Simulation summary

We ran r²SCAN+D4 on C14H6N6Se (P-1) and found that its G-modulus is 5 GPa and its Young's modulus (Y) is 13 GPa.

We ran DFT (PBEsol) on MgNi<sub>3</sub>C (No. 221) and found that its G-modulus is 61 GPa and its Young's modulus (Y) is 166 GPa.

We ran DFT (PBEsol) on trigonal N₆NaSc₂Ti₂V (P-3m1, trigonal) and found that its G-modulus is 130 GPa and its Young's modulus (Y) is 320 GPa.

We ran r2SCAN meta-GGA on Mn<sub>7</sub>Ge (No. 44) and found that its G-modulus is 57 GPa and its Young's modulus (Y) is 131 GPa.

We ran r²SCAN+U on Mn<sub>5</sub>O<sub>8</sub> (No. 12) and found that its G-modulus is 60 GPa and its Young's modulus (Y) is 161 GPa.

When Fe2Co5Ga (P4/mmm) is calculated with DFT (PBEsol), the G-modulus is 86 GPa and the Young's modulus (Y) is 229 GPa.

We ran r2SCAN meta-GGA on Mn<sub>9</sub>Cu<sub>3</sub>Ga<sub>4</sub> (No. 123) and found that its G-modulus is 45 GPa and its Young's modulus (Y) is 118 GPa.

We ran r2SCAN meta-GGA on Zr<sub>5</sub>Os<sub>3</sub>C (No. 123) and found that its G-modulus is 96 GPa and its Young's modulus (Y) is 249 GPa.

We ran r2SCAN meta-GGA on Sr<sub>3</sub>Si<sub>2</sub>O<sub>7</sub> (No. 139) and found that its G-modulus is 104 GPa and its Young's modulus (Y) is 258 GPa.

When α-MgH<sub>2</sub> is calculated with r2SCAN meta-GGA, the G-modulus is 38 GPa and the Young's modulus (Y) is 92 GPa.

We ran r2SCAN meta-GGA on LiV2Cr2Co2B12 (Immm) and found that its G-modulus is 216 GPa and its Young's modulus (Y) is 503 GPa.

When Co3Pd9Te8 (R32) is calculated with r2SCAN meta-GGA, the G-modulus is 32 GPa and the Young's modulus (Y) is 85 GPa.